Simulation summary

## HfW3C2 (P63/mmc)
DFT (PBEsol) results
density of states within about 0.4 eV of the Fermi level: 0.719 states/eV per atom

## Co3NiSi8 (Cmmm), +1.6% biaxial strain in the (001) plane
DFT (PBEsol) results
density of states within about 0.4 eV of the Fermi level: 0.270 states/eV per atom
energy relative to the unstrained cell: 6.491 meV/atom
mean in-plane stress, positive in tension: 4.884 GPa

## TaSiC2 (P3m1), P3m1 order with 25% unlike pairs
r2SCAN meta-GGA results
density of states within about 0.4 eV of the Fermi level: 0.226 states/eV per atom

## trigonal ordered SnSSe₀.₅Te₀.₅ (P3m1, no. 156), -1.5% uniaxial strain along [0001]
DFT-LDA results
density of states within about 0.4 eV of the Fermi level: 0.283 states/eV per atom

## orthorhombic TaNb₅P₆ (Imm2, no. 44), -2.4% biaxial strain in the (010) plane
DFT (PBE) results
density of states within about 0.4 eV of the Fermi level: 0.234 states/eV per atom
energy relative to the unstrained cell: 18.86 meV/atom
mean in-plane stress, positive in tension: -7.921 GPa

## trigonal B₄N₃P (P3m1, no. 156)
DFT (PBEsol) results
density of states within about 0.4 eV of the Fermi level: 0.062 states/eV per atom

## Hf2RuNi (Immm)
DFT (PBE) results
density of states within about 0.4 eV of the Fermi level: 0.770 states/eV per atom

## rhombohedral AuVO₂ (R3̄m, no. 166), spins ferromagnetic
r2SCAN meta-GGA results
density of states within about 0.4 eV of the Fermi level: 0.439 states/eV per atom
spin polarisation near the Fermi level: 83.98 %
largest spin moment on one atom: 1.062 μB